DFT results

According to DFT (r2SCAN), AgMgAlCl₆ [P3̄1c, No. 163] has a formation enthalpy of -1.6 eV per atom.

According to DFT (r2SCAN), RbKReF₆ [P3̄1c, No. 163] has a net magnetization of 0.3 μ_B/atom.

At the DFT (r2SCAN) level, AgAuGa [P6̄m2, No. 187] shows a Ga 4p PDOS per atom integrated over occupied states of 2.4 and a centroid of the occupied Ga 4p PDOS (EF = 0) of -3.99 eV.

According to DFT (r2SCAN), Ti₆VIr₅ [Cmmm, No. 65] has a bulk modulus B0 of 230 GPa.

According to r2SCAN+SOC, LaGaSe2 [C2] has a valence-band spin splitting of 19 meV and a conduction-electron spin splitting of 0.00 meV.

At the DFT (r2SCAN) level, Ce₂Zn₅Pb [Cmcm, No. 63] shows a real dielectric function ε1(633 nm) of -0.95 and an imaginary part of the relative permittivity at 633 nm of 20.

According to DFT (r2SCAN), HfCoIr [Imma, No. 74] has a bulk modulus B0 of 222 GPa.

At the r2SCAN+rVV10 level, Tl₄Nb₂O₇ [P3̄m1, No. 164] shows a formation enthalpy of -1.9 eV per atom.

According to DFT (r2SCAN), TiCoPtCu [Pmmm] has a free-carrier plasma energy without interband screening of 2.73 eV, a minimum unscreened ħω_p over polarizations of 2.66 eV, an opaque-surface solar absorptance α_sol of 37 %, a light transmittance τv of a 10 nm layer of 10 %, a hyperbolic window width of 0.00 eV and an average interband dielectric loss factor ε″ over the 800–2500 nm band of 36.

At the r2SCAN+rVV10 level, Y6Ge2SbSe3 [C2/m] shows an interband ε2 at 3 eV of 8.8 and an interband ε2 at 5 eV of 8.1.

According to r2SCAN+rVV10, Pt₃IrS₈ [R3̄m, No. 166] has a shear modulus of 23.3 GPa, an elastic modulus of 61.4 GPa, a lateral contraction ratio ν of 0.32, a crystallographic density Dx of 7.44 g/cc, a bulk modulus −V(∂P/∂V) of 43.9 GPa and an elastic anisotropy (universal index) of 7.0.

According to r2SCAN+rVV10, Mg(HSeO₃)₂·4H₂O [C2/c, No. 15] has a formation enthalpy of -1.2 eV per atom.

According to DFT (r2SCAN), rock salt AmS has an avg. Bader charge (Am) of 1.42 e and an avg. Bader charge (S) of -1.42 e.

At the DFT (r2SCAN) level, Sr₄Pt₃Ag [Pmm2, No. 25] shows a zz component of the Ag electric-field-gradient tensor in its principal axis system of 8.53 ×10²¹ V/m² and an asymmetry parameter of the electric field gradient at Ag of 0.55.

According to hybrid DFT (HSE06), TiTa₂Te₆ [C2/m, No. 12] has a maximum absolute local magnetic moment on Ta (atomic-sphere integration) of 0.42 Bohr magnetons and a maximum absolute local magnetic moment on Ti (atomic-sphere integration) of 0.14 Bohr magnetons.

At the DFT (r2SCAN) level, Ni₂BiAs [Pbcm, No. 57] shows a bulk resistivity times mean free path along the axis where the product is largest of 12.2 ×10⁻¹⁶ Ω m².

According to r2SCAN+rVV10, Ba₆PtP₂ [C2/m, No. 12] has a volume per atom of 48 Å³/atom.

At the r2SCAN+rVV10 level, the Mössbauer hyperfine parameters of 193Ir in Cs₃IrBr₇ [P4/mbm, No. 127] shows an Ir isomer shift δ (vs. Ir metal) of -1.18 mm/s.

According to r2SCAN+rVV10, AgAmBr₆ [C2/m, No. 12] has a volume per atom of 31 Å³/atom.

According to r2SCAN+rVV10, K3Na2SiP3 [Cmce] has a volume per atom of 25 Å³/atom.

At the DFT (r2SCAN) level, Ba₃Bi₂ZnO₉ [P3̄m1, No. 164] shows a free-carrier plasma frequency of 1.06 eV, a root-mean-square Fermi velocity of 2.44 ×10⁵ m/s, a product of resistivity and mean free path of 162 ×10⁻¹⁶ Ω m², a smallest principal plasma frequency of 1.01 eV, a largest principal value of ωp of 1.08 eV and a figure of merit ρλ along the optimal transport axis of 147 ×10⁻¹⁶ Ω m².

According to r2SCAN+U, V(PO4)F [P-1] has a volume per atom of 11 Å³/atom.

According to DFT (r2SCAN), MnSiON [Pca2₁, No. 29] has a d ln M/d ln V of 0.62 and a bulk modulus −V(∂P/∂V) of 77.3 GPa.

At the DFT (r2SCAN) level, AgPt₂S₄ [Fd3̄m, No. 227] shows a formation enthalpy of -0.3 eV per atom.

According to DFT (r2SCAN), Ca4Pt4Ge3 [C2/c] has a Ca 3d partial density of states at the Fermi level per eV per Ca atom of 0.19, a Pt 5d partial density of states at the Fermi level per eV per Pt atom of 0.18, a Ge 4s partial density of states at the Fermi level per eV per Ge atom of 0.026 and a Ge 4p partial density of states at the Fermi level per eV per Ge atom of 0.33.

According to DFT (r2SCAN), Ta₂BP [P6₃/mmc, No. 194] has a second-order elastic constant C11 of 385 GPa, a second-order elastic constant C12 of 125 GPa, a second-order elastic constant C13 of 160 GPa, a second-order elastic constant C33 of 444 GPa and a second-order elastic constant C44 of 224 GPa.

At the r2SCAN+rVV10 level, CuSO4 [P21/m] shows a second-order elastic constant C44 of 13.3 GPa, a second-order elastic constant C55 of 11.7 GPa, a second-order elastic constant C66 of 31.7 GPa, a second-order elastic constant C15 of 2.9 GPa, a second-order elastic constant C25 of -1.4 GPa and a second-order elastic constant C35 of 3.4 GPa.

At the DFT (r2SCAN) level, Ca2MgAg4Zn3 [P-4m2] shows an interband ε2 at 0.5 eV of 96, an interband ε2 at 0.75 eV of 48, an interband ε2 at 1 eV of 33, an interband ε2 at 1.25 eV of 26, an interband ε2 at 1.5 eV of 14 and an interband ε2 at 2 eV of 7.4.

At the r2SCAN+rVV10 level, RhAuSb6 [C2/m] shows a Rh 4d partial density of states at the Fermi level per eV per Rh atom of 0.57, an Au 5d partial density of states at the Fermi level per eV per Au atom of 0.27, a Sb 5s partial density of states at the Fermi level per eV per Sb atom of 0.096 and a Sb 5p partial density of states at the Fermi level per eV per Sb atom of 0.39.

According to DFT (r2SCAN), Cu₂MnGeTe₂S₂ [C2, No. 5] has a Ge 4p PDOS per atom integrated over occupied states of 2.3, a Te 5s PDOS per atom integrated over occupied states of 1.8, a centroid of the occupied Te 5s PDOS (E_VBM = 0) of -11.55 eV, a Te 5p PDOS per atom integrated over occupied states of 4.6, a centroid of the occupied Te 5p PDOS (E_VBM = 0) of -3.04 eV and a S 3p PDOS per atom integrated over occupied states of 4.8.

According to DFT (r2SCAN), Ru₃GaGe₂ [P4/mmm, No. 123] has an interband ε2 at 0.5 eV of 26, an interband ε2 at 0.75 eV of 8.9, an interband ε2 at 1 eV of 4.7, an interband ε2 at 1.25 eV of 7.3, an interband ε2 at 1.5 eV of 8.8 and an interband ε2 at 2 eV of 12.

According to DFT (r2SCAN), SrAg6Al6 [Immm] has a free-carrier plasma frequency of 4.48 eV, a root-mean-square Fermi velocity of 7.61 ×10⁵ m/s, a product of resistivity and mean free path of 19.7 ×10⁻¹⁶ Ω m², a smallest principal plasma frequency of 4.37 eV, a largest principal value of ωp of 4.61 eV and a figure of merit ρλ along the optimal transport axis of 18.8 ×10⁻¹⁶ Ω m².